Calculated properties

intermetallic ZrRuRhAl in F-43m, No. 216 by DFT (r2SCAN) → cell volume per atom 15.4 Å³/atom
strontium aluminum oxide SrAl4O7 in C2/c, No. 15 by r2SCAN, of the electrons alone, at long wavelengths → optical birefringence 0.034, refractive index 1.630 [expt.: refractive index = 1.614 (at 589 nm, least principal value)]
intermetallic HfW2Re in Fm-3m, No. 225 by DFT (r2SCAN) → transport spin polarization (negative if minority spins dominate) 0.00 %, lowest Drude plasma frequency in any crystal direction 6.37 eV, largest principal value of the plasma frequency tensor 6.37 eV, ρλ figure of merit 11.7 10⁻¹⁶ Ω m², ρ0λ along the optimal transport axis 11.7 10⁻¹⁶ Ω m², resistivity × electron MFP, worst axis 11.7 10⁻¹⁶ Ω m²
GeTeO5 in C2/c, No. 15, (100) surface by DFT (r2SCAN) → ionisation energy 9.30 eV
intermetallic CuHg in Pm-3m, No. 221 by r2SCAN+rVV10 → mass density 13.85 g/cm3, energy relative to competing phases 151 meV/atom, atomisation energy per atom 2.29 eV atom⁻¹, density of states at the Fermi level 0.24 per eV per atom
Al2Si7C7N2 in Cmc21, No. 36 by DFT (r2SCAN) → total magnetic moment per atom 0.00 μ_B/atom
Si2(CN2)N2 in Aea2, No. 41, (011) surface by DFT (r2SCAN) (remark: may be polar) → surface energy γ 1.82 J m⁻²
cadmium zinc arsenide CdZnAs4 in P21/c, No. 14 by DFT (r2SCAN) → mass density 5.24 g/cm3, energy relative to competing phases -6 meV/atom, atomisation energy per atom 2.53 eV atom⁻¹
AgRh2Ir3Sb4Te2Se6 in P-1 by r2SCAN+rVV10 → E_form -0.45 eV atom⁻¹
CdSn4Te5 in P3m1, (01-14) surface by r2SCAN+rVV10 → surface energy γ 0.36 J m⁻²
intermetallic Fe2Pd in Immm, No. 71, (101) surface by DFT (r2SCAN) → work function φ 4.09 eV
bismuth copper oxide Bi2CuO4 in P4/ncc, No. 130 by r2SCAN+U → computed band gap 1.81 eV [expt.: band gap = 1.7 eV]
Ge2SeS in Pmc21, (001) surface by DFT (r2SCAN) → surface energy γ 0.11 J m⁻²
LaZnPO in P4/nmm, No. 129, (114) surface by r2SCAN+rVV10 → surface energy γ 1.11 J m⁻²
indium aluminum antimonide InAlSb2 in I-42d, No. 122, carriers: holes by full matrix elements in PBEsol, on HSE06's bands → hole mobility μh (full matrix elements) 500 cm² V⁻¹ s⁻¹
yttrium aluminum carbide Y6Al2C in Fm-3m, No. 225, (331) surface by DFT (r2SCAN) → surface energy γ 1.25 J m⁻²